First-principles data

The (110) face of B1 lanthanum monoselenide (8.5 Å thick layer) was studied in PBEsol, where its surface energy equals 1.02 J m⁻².
The (11-20) surface of GeSb2Se4 (R-3m) (5.8 Å film) was studied in PBEsol, where its surface energy equals 0.26 J m⁻².
Within PBE, the (110) face of tetragonal ScHfCu2 (P4/mmm) (6.8 Å thick layer) (remark: doubtful: it includes the strain energy of another functional's geometry) is found to have a surface energy of 1.49 J m⁻².
Within revPBE, the (110) face of tetragonal ScInN2 (P4/mmm) (4.6 Å thick layer) (remark: doubtful: it includes the strain energy of another functional's geometry) is found to have a surface energy of 0.71 J m⁻².
Within CHGNet 0.3.0 (machine-learned potential), the (11-20) face of wurtzite copper(I) chloride (P6_3mc) (5.7 Å thick layer) is found to have a surface energy of -0.07 J m⁻².
The (11-20) face of trigonal InAlSb2 (P3m1) (8.9 Å thick layer) was studied in LDA (remark: doubtful: it includes the strain energy of another functional's geometry), where its surface energy equals 0.52 J m⁻².
The (11-20) surface of CdHgSTe (R3m) (4.4 Å film) was studied in PBEsol, where its surface energy equals 0.17 J m⁻².
The (110) face of delta-titanium nitride (8.9 Å thick layer) was studied in PET-OMat-S (machine-learned potential), where its surface energy equals 2.65 J m⁻².